First-principles data

We ran r²SCAN on chalcopyrite ZnSiP2 [I-42d] (remark: signs depend on the cell's orientation) and found that its NLO coefficient d14 is 52.4 pm/V.
We ran r2SCAN and r2SCAN+rVV10 on C2H4AgN5O5 [Cc] (remark: signs depend on the cell's orientation) and found that its ionic part of the EO coefficient r11 is 2.83 pm/V, its ionic part of the EO coefficient r53 is -3.04 pm/V, its ionic part of the EO coefficient r42 is 2.68 pm/V, its ionic part of the EO coefficient r51 is 1.29 pm/V, its ionic part of the EO coefficient r31 is -1.88 pm/V and its ionic part of the EO coefficient r33 is -0.56 pm/V.
We ran r²SCAN on Al2 Ca1 O6 Si1 [Cc] (T = 300 K) and found that its κL,a is 7.7 W/mK, its LTC along the b-axis is 8.0 W/mK and its lattice thermal conductivity along [001] is 8.8 W/mK.
When Mo1 P1 Rh1 [Pnma] is calculated with r²SCAN, the electrical resistivity along the a axis at 300 K is 84 micro-ohm cm, the b-axis resistivity at 300 K is 37 micro-ohm cm and the c-axis resistivity at 300 K is 84 micro-ohm cm.
We ran r²SCAN on N1 Sc3 Zn1 [Pm-3m] (remark: has imaginary modes; without LO-TO splitting) and found that its highest optical phonon frequency at Γ is 473 cm-1.
When barium bismuth oxyborate (BaBiBO4) [P21/m] (T = 300 K) is calculated with r²SCAN, the lattice contribution to the thermal conductivity is 2.4 W/mK, the lattice thermal conductivity κ_pure of isotopically pure material is 2.5 W/mK, the lattice thermal conductivity of a polycrystal with 100 nm grains is 1.9 W/mK, the lattice heat diffusivity is 1.2 mm²/s, the volumetric heat capacity at constant volume is 2.01 MJ/(m³ K) and the Cv-weighted anharmonic phonon linewidth as % of frequency is 2.6.
When GaSiPS [P3m1] is calculated with r2SCAN+rVV10, the root-mean-square displacement of Ga along one axis at 0 K is 0.044 Å, the root-mean-square displacement of Si along one axis at 0 K is 0.050 Å, the root-mean-square displacement of P along one axis at 0 K is 0.050 Å and the root-mean-square displacement of S along one axis at 0 K is 0.051 Å.
We ran r²SCAN on Bi1 La1 O3 [R3c] and found that its peak electromechanical coupling k² of the shear thickness mode is 53.8 %, its maximum effective transverse piezoelectric coefficient e31,f is 3.03 C m⁻² and its highest piezoelectric harvester figure of merit is 30.7 GPa.
When Ba1 Gd2 S4 [Pnma] (T = 600 K) is calculated with r2SCAN+rVV10, the median speed of heat-carrying phonons along the highest-κ direction is 1.8 km s⁻¹ and the median τ of heat-carrying phonons along the κ_max direction is 5.1 ps.
When Ca1 Se2 Te2 Y2 [P2/m] is calculated with r2SCAN+rVV10, the avg. on-site spring constant k of Ca is 71 N/m, the avg. on-site spring constant k of Y is 113 N/m, the avg. on-site spring constant k of Te is 85 N/m and the avg. on-site spring constant k of Se is 92 N/m.
When TbBi2O4Cl [P4/mmm] is calculated with r²SCAN, the phonon free energy Fph(50 K) is 48 meV per atom, the phonon free energy Fph(100 K) is 44 meV per atom, the phonon free energy Fph(200 K) is 29 meV per atom, the phonon free energy Fph(298 K) is 5 meV per atom, the phonon free energy Fph(600 K) is -108 meV per atom and the phonon free energy Fph(1000 K) is -316 meV per atom.
When hole carriers in cesium metaphosphate (CsPO3) [Pnma] is calculated with r2SCAN+SOC (remark: The holes are so heavy that they may hop rather than move in bands, which the calculation assumes), the Seebeck coefficient at 600 K and a carrier concentration of 1e+18 cm⁻³ is 818 μV K⁻¹, the Seebeck coefficient at 600 K and a carrier concentration of 1e+19 cm⁻³ is 619 μV K⁻¹, the Seebeck coefficient at 600 K and a carrier concentration of 1e+20 cm⁻³ is 421 μV K⁻¹ and the Seebeck coefficient at 600 K and a carrier concentration of 1e+21 cm⁻³ is 224 μV K⁻¹.